Compound & Symmetry & Case & Method & Volume [Å³/atom] \\
\hline
Cu$_{2}$Y$_{2}$Te & P$\bar{6}$m2 & - & LDA & 22 \\
BiTiS$_{2}$ & P$\bar{6}$m2 & - & LDA & 21 \\
K2Ba2GaBO6 & Cm & - & PBEsol & 17 \\
Cd3Zn4Se7 & R3 & - & HSE06 & 25 \\
Sc2AlN3 & Cmcm & - & r2SCAN & 10 \\
AlScN$_{2}$ & Pmmn & +3% uniaxial strain parallel to [100] & BLYP & 11 \\
ZnMn4S2Te3 & R3m & - & PBEsol & 25 \\
Hg2Zn3S5 & R3m & - & r2SCAN+D4 & 22 \\
La$_{2}$PSb & R$\bar{3}$m & - & GAM & 32 \\
Pt3Ag2Cu & P-3m1 & - & HISS & 15 \\
TaTl$_{3}$Te$_{4}$ & I$\bar{4}$3m & - & PBEsol & 34 \\
Zn$_{2}$PtBa & R$\bar{3}$m & - & r2SCAN & 24 \\
Sc2AsSe & C2/m & - & HSE06 & 20 \\
GaPdRhMg & F$\bar{4}$3m & - & r2SCAN+SOC & 14 \\
Ga$_{6}$Sc$_{2}$HfLa$_{3}$ & Cmmm & - & PET-MAD-S 1.6 (machine-learned potential) & 22 \\
W$_{4}$TiSc & F$\bar{4}$3m & - & PBEsol & 17 \\